First-principles data

Formula  Space group  Case  Functional  Theoretical smallest direct gap [eV]  experiment
CdB2GeO6  R-3  on the lattice of MgB2GeO6  DFT-r2SCAN  5.536  -
wurtzite zinc sulphide  -  +0.75% uniaxial deformation along [1$\bar{1}$00]  SCAN0  4.406  unstrained ZnS (2H, P63mc): band gap = 3.91 eV (2 K, gap at Gamma)
CdSnN$_{2}$ (cadmium tin nitride)  R$\bar{3}$m  -  N12-SX  1.101  -
Sb$_{2}$ZrO$_{5}$  Cmc2$_{1}$  -  DFT-HSE06  3.646  -
LiGeP  R3m  -  DFT (LDA)  1.232  -
AgZnInS$_{3}$  Cm  -  DFT-PBEsol  0.365  -
MgCdSnS$_{3}$  P3m1  -  DFT-PBEsol  1.096  -
InGa$_{2}$P$_{3}$  I$\bar{4}$m2  -3% (001) biaxial strain  DFT-PBEsol  1.243  -